Computed values

Q: What does DFT (r2SCAN) give for DyFeSi (No. 129)?
A: The density is 7.58 g/cm^3, the ΔE vs. competing phases is 49 meV/atom and the density of states at the Fermi level is 0.84 per eV per atom.

Task: estimate the DFT (r2SCAN) result for MgZn3Te4 (I-42m).
Answer: density 5.08 g/cm^3, ΔE vs. competing phases 13 meV/atom and atomisation energy per atom 2.58 eV per atom

Q: What does DFT (r2SCAN) give for CaCd<sub>3</sub> (No. 62)?
A: The density is 6.35 g/cm^3, the atomisation energy per atom is 1.63 eV per atom and the density of states at the Fermi level is 0.453 per eV per atom.

Task: estimate the DFT (r2SCAN) result for melilite-type Ca<sub>2</sub>ZnGe<sub>2</sub>O<sub>7</sub>.
Answer: density 4.10 g/cm^3, ΔE vs. competing phases 29 meV/atom and atomisation energy per atom 5.13 eV per atom

Q: What does DFT (r2SCAN) give for Pt<sub>2</sub>MnAl (No. 139)?
A: The density is 13.37 g/cm^3, the ΔE vs. competing phases is 54 meV/atom, the atomisation energy per atom is 5.43 eV per atom and the density of states at the Fermi level is 0.26 per eV per atom.

Task: estimate the r2SCAN+rVV10 result for Ag<sub>8</sub>Cu<sub>8</sub>Zn<sub>8</sub>Sn<sub>7</sub>WSe<sub>32</sub> (No. 82).
Answer: density 5.85 g/cm^3, ΔE vs. competing phases 58 meV/atom and atomisation energy per atom 3.38 eV per atom

Task: estimate the DFT (r2SCAN) result for MgTe2O5 (Pbcn).
Answer: density 5.11 g/cm^3, ΔE vs. competing phases 10 meV/atom and atomisation energy per atom 4.16 eV per atom

Task: estimate the DFT (r2SCAN) result for ZnGaAsS (No. 160).
Answer: density 4.72 g/cm^3, ΔE vs. competing phases 41 meV/atom and atomisation energy per atom 3.20 eV per atom

Task: estimate the DFT (r2SCAN) result for TaRhGa (P63/mmc).
Answer: density 12.99 g/cm^3, ΔE vs. competing phases 45 meV/atom, atomisation energy per atom 5.97 eV per atom and density of states at the Fermi level 0.56 per eV per atom

Task: estimate the DFT (r2SCAN) result for Zr<sub>6</sub>FeTe<sub>2</sub> (No. 189).
Answer: density 7.41 g/cm^3, ΔE vs. competing phases -6 meV/atom, atomisation energy per atom 5.36 eV per atom and density of states at the Fermi level 0.58 per eV per atom

Q: What does DFT (r2SCAN) give for ZrIrAl (No. 38)?
A: The density is 10.19 g/cm^3, the ΔE vs. competing phases is 125 meV/atom, the atomisation energy per atom is 6.36 eV per atom and the density of states at the Fermi level is 0.62 per eV per atom.

Task: estimate the r2SCAN+rVV10 result for CsCdAuS<sub>2</sub> (No. 67).
Answer: density 6.10 g/cm^3, ΔE vs. competing phases -15 meV/atom and atomisation energy per atom 3.29 eV per atom

Q: What does DFT (r2SCAN) give for GaAl<sub>7</sub>V<sub>24</sub>O<sub>72</sub> (No. 2)?
A: The density is 2.88 g/cm^3, the ΔE vs. competing phases is 7 meV/atom and the atomisation energy per atom is 5.93 eV per atom.

Task: estimate the DFT (r2SCAN) result for CdSnO<sub>3</sub> (No. 62).
Answer: density 7.65 g/cm^3, ΔE vs. competing phases 9 meV/atom and atomisation energy per atom 4.21 eV per atom
Measurements on it find a density of 7.615 g/cm³ (perovskite type, X-ray cell volume).

Q: What does DFT (r2SCAN) give for PtBe<sub>7</sub>Sn<sub>8</sub>As<sub>16</sub> (No. 82)?
A: The density is 5.53 g/cm^3, the ΔE vs. competing phases is 61 meV/atom, the atomisation energy per atom is 3.47 eV per atom and the density of states at the Fermi level is 0.10 per eV per atom.

Q: What does r2SCAN+rVV10 give for Eu<sub>2</sub>Zn<sub>2</sub>As<sub>3</sub> (No. 12)?
A: The density is 6.99 g/cm^3, the ΔE vs. competing phases is 4 meV/atom, the atomisation energy per atom is 3.47 eV per atom and the density of states at the Fermi level is 0.16 per eV per atom.

Task: estimate the DFT (r2SCAN) result for YTi<sub>4</sub>N<sub>5</sub> (No. 71).
Answer: density 5.57 g/cm^3, ΔE vs. competing phases 132 meV/atom, atomisation energy per atom 6.49 eV per atom and density of states at the Fermi level 0.38 per eV per atom

Task: estimate the DFT (r2SCAN) result for CdZn<sub>4</sub>S<sub>5</sub> (No. 82).
Answer: density 4.31 g/cm^3, ΔE vs. competing phases 7 meV/atom and atomisation energy per atom 3.11 eV per atom

Q: What does r2SCAN+U+rVV10 give for NiSb<sub>2</sub>O<sub>4</sub> (No. 135)?
A: The density is 5.86 g/cm^3 and the ΔE vs. competing phases is -24 meV/atom.

Q: What does r2SCANh give for Ag<sub>4</sub>Ir<sub>3</sub>W(SO<sub>4</sub>)<sub>8</sub> (No. 2)?
A: The density is 5.33 g/cm^3 and the ΔE vs. competing phases is 54 meV/atom.

Q: What does DFT (r2SCAN) give for Hf2N (Pnnm)?
A: The density is 13.41 g/cm^3, the ΔE vs. competing phases is 5 meV/atom, the atomisation energy per atom is 7.19 eV per atom and the density of states at the Fermi level is 0.38 per eV per atom.

Task: estimate the DFT (r2SCAN) result for chalcopyrite CuInTe<sub>2</sub>.
Answer: density 5.94 g/cm^3, ΔE vs. competing phases -31 meV/atom and atomisation energy per atom 3.07 eV per atom
In experiments on CuInTe2 (I-42d), the density is 6.1 g/cm³ (chalcopyrite) and the cohesive energy is 2.78 eV per atom (heat of atomization).

Q: What does DFT (r2SCAN) give for Ca<sub>2</sub>Mn<sub>3</sub>O<sub>8</sub> (No. 166)?
A: The density is 4.12 g/cm^3, the ΔE vs. competing phases is 40 meV/atom and the atomisation energy per atom is 5.30 eV per atom.

Q: What does r2SCAN+rVV10 give for Hf4Ni15Al (P4/mmm)?
A: The density is 11.10 g/cm^3, the ΔE vs. competing phases is 14 meV/atom, the atomisation energy per atom is 5.68 eV per atom and the density of states at the Fermi level is 0.23 per eV per atom.

Q: What does r2SCAN+U give for GaCrO3 (C2/c)?
A: The density is 5.35 g/cm^3 and the ΔE vs. competing phases is 1 meV/atom.

Task: estimate the DFT (r2SCAN) result for YAu (No. 63).
Answer: density 9.98 g/cm^3, ΔE vs. competing phases -91 meV/atom, atomisation energy per atom 4.72 eV per atom and density of states at the Fermi level 0.72 per eV per atom

Q: What does DFT (r2SCAN) give for Mg<sub>6</sub>Zn<sub>7</sub> (No. 166)?
A: The density is 4.49 g/cm^3, the ΔE vs. competing phases is 17 meV/atom, the atomisation energy per atom is 1.70 eV per atom and the density of states at the Fermi level is 0.29 per eV per atom.

Q: What does DFT (r2SCAN) give for Sm<sub>3</sub>GaO<sub>6</sub> (No. 36)?
A: The density is 7.16 g/cm^3 and the ΔE vs. competing phases is -17 meV/atom.

Q: What does DFT (r2SCAN) give for LaTiGe<sub>3</sub> (No. 194)?
A: The density is 6.58 g/cm^3, the ΔE vs. competing phases is -55 meV/atom, the atomisation energy per atom is 4.83 eV per atom and the density of states at the Fermi level is 0.25 per eV per atom.

Q: What does r2SCAN+rVV10 give for CuCrP<sub>2</sub>S<sub>6</sub> (No. 5)?
A: The density is 3.22 g/cm^3, the ΔE vs. competing phases is 14 meV/atom and the atomisation energy per atom is 3.83 eV per atom.

Q: What does r2SCAN+rVV10 give for Ag<sub>2</sub>CdSiTe<sub>4</sub> (No. 121)?
A: The density is 5.81 g/cm^3, the ΔE vs. competing phases is 13 meV/atom and the atomisation energy per atom is 2.99 eV per atom.

Task: estimate the DFT (r2SCAN) result for HfMnSi<sub>2</sub> (No. 55).
Answer: density 8.37 g/cm^3, ΔE vs. competing phases -20 meV/atom, atomisation energy per atom 5.35 eV per atom and density of states at the Fermi level 0.23 per eV per atom